Computed values

| Formula | Case | Theory | Remark | Result |
|---|---|---|---|---|
| bare W(110) slab | reaction [C2H5O]* + Ru(tmm)(CO)3 → [C2H5O]Ru(tmm)(CO)2* + CO (Ru(tmm)(CO)3 = tricarbonyl(trimethylenemethane)ruthenium) at a full inhibitor layer of ethanol (bound by EtOH → C2H5O* + ½ H2; 6.7 per nm²), in-plane cell area 1.48 nm², pressure of the gas 10 Pa | transition-state theory on r2SCAN+rVV10 | not checked against measurements; from a constrained structure, not a true saddle; the final products' energy is unknown; with estimated vibrations | log₁₀ of the net reaction rate per surface site (s⁻¹) at 150 °C, side reactions ignored -60.9; log₁₀ of the net reaction rate per surface site (s⁻¹) at 250 °C, side reactions ignored -49.9; log₁₀ of the net reaction rate per surface site (s⁻¹) at 350 °C, side reactions ignored -42.4 |
| dried a-SiO2 with strained, exposed Si sites and 1.4 free OH/nm² | reaction Ru(EtCp)2 → RuC14H17* + H* (Ru(EtCp)2 = bis(ethylcyclopentadienyl)ruthenium) at a full inhibitor layer of aniline (bound by aniline → C6H6N* + H*; 1.4 per nm²), 1.45 nm² surface unit cell | ωB97M-V//r2SCAN+rVV10 | not checked against measurements; one patch of a glass that a learned potential made; the slab has a lower form | saddle-point energy relative to the isolated reactants 1.58 eV; transition-state energy relative to the adsorbed state 2.67 eV; ΔE, separated reactants → adsorbed products 0.30 eV |
| bare TiN(100) | Mo(CO)6 adsorbed on a full inhibitor layer of pivalic acid (bound by tBuCOOH → C5H9O2* + ½ H2; 3.9 per nm²), 1.78 nm² cell | r2SCAN+rVV10 | not checked against measurements; its electronic state is in doubt; the reference layer relaxed to a lower form | energy change on adsorption of the intact molecule (negative if bound) -0.42 eV |
| bare Ru(0001) slab | reaction Hf(MeCp)2Me(OMe) → C14H19HfO* + H* (by C-H scission; Hf(MeCp)2Me(OMe) = methoxo(methyl)bis(methylcyclopentadienyl)hafnium), 1.01 nm² surface unit cell | rev-vdW-DF2//r2SCAN+rVV10 | r2SCAN+rVV10 missed its lab check on barriers; crowded by its periodic images; other bonds change too | saddle-point energy relative to the isolated reactants -1.73 eV |
| wurtzite CoO(0001) with 5.7 bridging OH per nm² (a model of native cobalt oxide) | reaction O-H* + RuCpEt(CO)2 → O-Ru(C5H5)(CO)2* + C2H6 (RuCpEt(CO)2 = dicarbonyl(cyclopentadienyl)(ethyl)ruthenium), 1.40 nm² surface unit cell | optB88-vdW//r2SCAN+rVV10 | not checked against measurements; this method nearly closes the oxide's gap | ΔE, separated reactants → adsorbed products -0.63 eV; reaction energy from the separated reactants to the separated products -0.21 eV; energy of desorption of the volatile product 0.42 eV |
| bare Mo(110) slab | reaction MoCl5 → MoCl4* + Cl* at a full inhibitor layer of butyltrihydroxysilane (bound by Si(nBu)(OH)3 → SiC4H11O3* + ½ H2; 5.2 per nm²), less one molecule per cell,, 1.54 nm² surface unit cell | rev-vdW-DF2//r2SCAN+rVV10 | not checked against measurements; the reference layer relaxed to a lower form; the top is only an upper limit; the top may be a constrained point on the way into the layer | saddle-point energy relative to the isolated reactants -0.01 eV |
| amorphous HfO2 surface with 6.7 F atoms per nm² | MoO2Cl2 adsorbed, 1.19 nm² surface unit cell | r2SCAN+rVV10 | includes a rearrangement of the surface; one patch of a glass that a learned potential made; the slab has a lower form | supercell dipole moment change due to adsorption, positive when the positive end points to the vacuum -0.53 e Å; shift in the adsorption energy due to zero-point vibrations 0.04 eV; adsorption entropy ΔS_ads at 250 °C and 1 bar, harmonic approximation -191 J/(mol K) |
| amorphous Si3N4 film surface with NH2 and NH site densities of 4.3 and 4.3 nm⁻², respectively | tetrakis(dimethylamido)hafnium adsorbed on a full inhibitor layer of phenol (bound by phenol → C6H5O* + H*; 1.7 per nm²), less one molecule per cell,, 1.16 nm² surface unit cell | ωB97M-V//r2SCAN+rVV10 | not checked against measurements; one patch of a glass that a learned potential made; the slab has a lower form | energy change on adsorption of the intact molecule (negative if bound) -1.22 eV |
| W native oxide, modeled as a-WO3 with 4.1 OH/nm² | H2 adsorbed on a full inhibitor layer of ethanol (bound by EtOH + OH* → C2H5O* + H2O; 3.4 per nm²), 1.46 nm² surface unit cell | transition-state theory on ωB97M-V//r2SCAN+rVV10 | r2SCAN+rVV10 missed its lab check on layers' densities and losses; one patch of a glass that a learned potential made | Arrhenius activation energy E_a,des for desorption of the intact molecule, T = 250 °C 0.03 eV; log10 of the molecular desorption rate constant in s⁻¹ at 150 °C 12.4; log10 of the molecular desorption rate constant in s⁻¹ at 250 °C 12.4; log10 of the molecular desorption rate constant in s⁻¹ at 350 °C 12.5; log10 of the molecular desorption rate constant in s⁻¹ at 450 °C 12.5 |
| amorphous Al2O3 film surface with an areal OH density of 7.2/nm² | reaction [C2H3O2]* + MoF6 → F* + [C2H3O2]MoF5* at a full inhibitor layer of acetic acid (bound by AcOH + OH* → C2H3O2* + H2O; 5.4 per nm²), in-plane cell area 1.11 nm², pressure of the gas 10 Pa | transition-state theory on HSE06-D3(BJ)//r2SCAN+rVV10 | not checked against measurements; from a constrained structure, not a true saddle; one patch of a glass that a learned potential made; other bonds change too; the constraint may raise the top; the product can fall back, so it assumes a further step that takes 1 s; the reference layer relaxed to a lower form; the slab has a lower form; with estimated vibrations | log₁₀ of the net reaction rate per surface site (s⁻¹) at 250 °C, side reactions ignored -27.0; log₁₀ of the net reaction rate per surface site (s⁻¹) at 400 °C, side reactions ignored -24.1; log₁₀ of the net reaction rate per surface site (s⁻¹) at 550 °C, side reactions ignored -22.2 |
| bare Cu(111) slab | reaction [C4H9S]* + Ru(EtCp)(NC4H4) → EtCp* + [C4H9S]Ru(NC4H4) (Ru(EtCp)(NC4H4) = (ethylcyclopentadienyl)(pyrrolyl)ruthenium) at a full inhibitor layer of butanethiol (bound by BuSH → C4H9S* + ½ H2; 6.1 per nm²), less one molecule per cell,, in-plane cell area 1.48 nm², pressure of the gas 10 Pa | transition-state theory on r2SCAN+rVV10 | not checked against measurements; an inhibitor lifts off the surface, over an unknown barrier; an unconfirmed saddle; includes a rearrangement of the surface; the top may be a constrained point on the way into the layer; with estimated vibrations | log₁₀ of the net reaction rate per surface site (s⁻¹) at 150 °C, side reactions ignored -27.2; log₁₀ of the net reaction rate per surface site (s⁻¹) at 250 °C, side reactions ignored -21.2; log₁₀ of the net reaction rate per surface site (s⁻¹) at 350 °C, side reactions ignored -17.1 |
| AlN(0001), with NH2 on three in four of the top Al atoms and NH3 on the rest, carrying the product of Ru(PhEt)(Et-chd) → Ru(PhEt)* + Et-chd | reaction Ru(PhEt)* + H2 → Ru(H2)* + PhEt (with the co-reactant's H-H bond parted), 1.00 nm² surface unit cell | r2SCAN+rVV10 | not checked against measurements; the polar slab has an unscreened field; the precursor's own reaction is doubtful | reaction energy from the separated reactants to the separated products 0.86 eV |
| hydroxylated monoclinic ZrO2(-111), with 4.5 bridging OH per nm², carrying the product of O-H* + Mo(NMe2)4 → O-Mo(NMe2)3* + HNMe2 | reaction Mo(NMe2)3* + H2 → MoH(NMe2)2* + HNMe2 (with further changes of bonds), 1.33 nm² cell | HSE06-D3(BJ)//r2SCAN+rVV10 | not checked against measurements; a structure isn't fully relaxed; other bonds change too; the precursor's own reaction is doubtful | energy of desorption of the volatile product 0.85 eV |
| bare Pt(111) slab | H2 adsorbed on a full inhibitor layer of acetic acid (bound by AcOH → C2H3O2* + ½ H2; 7.2 per nm²), 1.67 nm² surface unit cell | optB88-vdW//r2SCAN+rVV10 | r2SCAN+rVV10 missed its lab check on layers' densities and losses; a bond of the adsorbed molecule is much longer than in the gas | energy change on adsorption of the intact molecule (negative if bound) 0.15 eV |